Simulation summary

bare W(110) substrate, ordered monolayer of the carboxylic acid C11H5F17O2 (R-COOH → RCOO* + ½ H2, R = 1H,1H,2H,2H-perfluorodecyl), packing density 2.83 molecules/nm², 1 per supercell | rev-vdW-DF2 (remark: this kind of calculation missed its lab check; such changes were mostly too negative) | ΔΦ -0.92 eV